Computed values

α-Al2O3 (space group R-3c), C on Al's site next to Y on Al's site, charge +2, spin 1/2, about C1 symmetry, nucleus: Al with 6 O at 1.81 to 2.01 Å, 2.01 Å from the atom with the most spin by r2SCAN on HSE06 geometries → ²⁷Al nuclear quadrupole coupling constant (NQCC) -7.29 MHz, site spin magnetisation (Voronoi-cell integration) -0.005 electrons
N₂H₄(ads) → 2 NH₂(ads) on Mo(321) with 7.2 preadsorbed Cl atoms per nm², 1.11 nm² cell by r2SCAN+rVV10//rev-vdW-DF2 (remark: not checked against measurements) → reaction energy for separately adsorbed reactants and products -2.90 eV
wz-AlN:Ca,Ti with 16.7% Ca and 16.7% Ti as percentages of all cation sites, Al₃₂Ca₈Ti₈N₄₈ SQS (one configuration), (0001) film strained biaxially by +2%, homogeneous +P to -P or reverse switching through the layered hexagonal structure by r2SCAN+rVV10 (remark: not checked against measurements) → polarisation switching barrier 213.5 meV per formula unit, ΔE(reversed − initial), same dopant site occupancy -5.4 meV per formula unit, ½ΔP on switching, c-axis component 108.5 μC/cm2
gaseous SiFI, name: fluoroiodosilylene by G0W0@ωB97X-D3(BJ)//ωB97X-D3(BJ) (remark: not checked against measurements) → binding energy of occupied level 7 counted down from the HOMO, degenerate levels counted once 21.4 eV, binding energy of occupied level 8 counted down from the HOMO, degenerate levels counted once 37.5 eV
alpha-stannous oxide (space group P4/nmm), fluorine substituting for oxygen paired with the hydrogen interstitial, q = 0 by r2SCAN meta-GGA (remark: such values missed their lab check) → O 1s core-electron binding energy shift ΔCEBE referenced to defect-free bulk (initial-state model, mean of 2 atoms at a distance of 2.5 Å from the defect centre) 0.07 eV, O 1s core-electron binding energy shift ΔCEBE referenced to defect-free bulk (initial-state model, mean of 2 atoms at a distance of 2.6 Å from the defect centre) 0.10 eV, ΔEB(O 1s) w.r.t. perfect bulk (initial-state approx., 1 atom, 3.8 Å from defect center) 0.00 eV, ΔEB(O 1s) w.r.t. perfect bulk (initial-state approx., 1 atom, 4.9 Å from defect center) 0.00 eV
OH- and H-passivated Si(100)-2×1 (one of each per dimer, OH lining one side of the row and H the other), O atom (in a molecule with no bond to the surface; bonded to C and Si; accepting 2 H bonds from O) of intact adsorbed SiMe3(OMe), at a coverage of 0.85/nm² by r2SCAN on r2SCAN+rVV10 geometries (remark: the surface is metastable, as it has a lower form) → Bader charge on O in the ground state -1.38 e, final-state Bader charge of O, including the core-hole charge -0.80 e, ΔN_Bader of the adsorbate (core-hole state minus ground state, overestimates charge transfer) 0.09
C on O's site near the interface of amorphous HfO2 on amorphous InGaZnO4, 0.9 Å into the amorphous InGaZnO4 from interface 1 by TASK (remark: one site in one model; the glass itself may hold the carrier; includes a wider rearrangement of the stack; the same calculation in HSE06 missed its lab check) → Et − Ev (0/-2), a-InGaZnO₄ 2.41 eV
aluminium antimonide (AlSb), oxygen interstitial, neutral defects at 1e20 cm⁻³ by r2SCAN + T-matrix and Boltzmann transport (remark: this method missed its lab check; rough, as an atom is too loosely held to be harmonic) → average phonon-defect relaxation rate 1/τ at 0.5 THz, force-constant change only 0.021 ns⁻¹, average phonon-defect relaxation rate 1/τ at 1 THz, force-constant change only 71 ns⁻¹, average phonon-defect relaxation rate 1/τ at 1.5 THz, force-constant change only 47 ns⁻¹, average phonon-defect relaxation rate 1/τ at 2 THz, force-constant change only 44 ns⁻¹, average phonon-defect relaxation rate 1/τ at 3 THz, force-constant change only 33 ns⁻¹
amorphous In-Zn oxide (In:Zn = 1:5), Zn atom (bonded to 4 O at 1.93 to 2.07 Å), defect-free, quenched sample 5 by r2SCAN with semicore states (remark: such values missed their lab check; a learned potential made the glass) → QCC C_Q for Zn-67 -20.6 MHz
vapor-phase conversion of SiH₂I₂ and SiCl₄ into SiHClI₂ and SiHCl₃ by exchange of ligands by transition-state theory with Eckart tunneling on PBE0-D3(BJ)//ωB97X-D3(BJ) (remark: not checked against measurements) → log10(k∞/cm³ molecule⁻¹ s⁻¹) at 100 °C -37.7, log10(k∞/cm³ molecule⁻¹ s⁻¹) at 200 °C -33.0, log10(k∞/cm³ molecule⁻¹ s⁻¹) at 300 °C -29.9, log10(k∞/cm³ molecule⁻¹ s⁻¹) at 400 °C -27.8
SnSe₂-supported SnSSe layer (S-Sn-Se bottom to top) under the AbC AbC → AbC BcA sliding transition, site order bottom to top, uppercase = anion, coherently strained layers by r2SCAN+rVV10 (remark: not checked against measurements) → binding energy between the layers in AbC AbC stacking 16.05 meV Å⁻², sliding barrier out of AbC AbC stacking 25.89 meV per unit cell, ΔEb/A for sliding out of AbC AbC stacking 2.099 meV Å⁻², energy barrier for sliding out of AbC BcA stacking 9.41 meV per unit cell, peak interlayer shear stress (AbC AbC start) 420 MPa
O3 adsorbed on β-Si3N4(0001) with 6.0 Si-H and 6.0 NH per nm², coverage 0.67 per nm², intact by r2SCAN+rVV10 (remark: the gap nearly closes, so it's sensitive to the cell and method; at best metastable, as a reacted form is lower in r2SCAN+rVV10) → closest H···O hydrogen-bonding contact, surface N-H as donor 2.17 angstrom, maximum change in O–O bond length upon adsorption 0.046 angstrom
H in-diffusion at hexagonal MoSi₂(101̄1) with Si termination, 1.4 H/nm², most stable surface site → most stable subsurface site within the top 2.15 Å by rev-vdW-DF2 (remark: not checked against measurements) → zero-point-exclusive overall barrier height 1.12 eV, change in the energy barrier on including zero-point energy -0.08 eV, pre-exp. factor (300 °C) 1.2e+13 s⁻¹
surface step [AlH(Me-amd)]_ads → [AlH]_ads + [Me-amd]_ads on the Co(0001) facet, Me-amd: N,N'-dimethylacetamidinate by RPBE//rev-vdW-DF2 (remark: this method puts whole depositions too far uphill) → reaction energy for separately adsorbed reactants and products 1.55 eV
an N vacancy with added F near the interface of SiO2 on the polar faces of Al0.25Ga0.75N, 1.3 Å into the Al0.25Ga0.75N from interface 1, the metal face, (0001), of Al0.25Ga0.75N against SiO2 by HSE06 hybrid DFT (remark: one site in one model; its depth differs with its charge) → net magnetic moment (spin only) in charge state 0 0.00 μB, nearest-neighbor distance of the F atom, to Al, charge state 0 1.753 angstrom, intrinsic atomic orbital charge, F atom, q = 0 -0.48 e
a-InGaZnO (In:Ga:Zn = 1:3:2), O atom (bonded to 1 In and 2 Ga; 3.14 Å from the defect) at an O vacancy holding one H (charge -1; as H on metal; the missing O was bonded to 2 Ga and 1 Zn; nearest metals Ga at 1.5 Å, Ga at 1.6 Å, Zn at 2.0 Å, Ga at 3.5 Å and Zn at 3.5 Å) by r2SCAN meta-GGA (remark: not checked against measurements; a learned potential made the glass; metals trap two of the electrons, and in HSE06 such forms are almost never as stable as charge +1; without the cell's charged background, about 0.2 eV higher per unit of positive charge; with the core hole its sign may differ) → O 1s BE shift (initial state only) vs. mean O BE of the defect-free film 0.01 eV, initial-state oxygen 1s core-electron binding energy minus that of the same atom without the defect -0.51 eV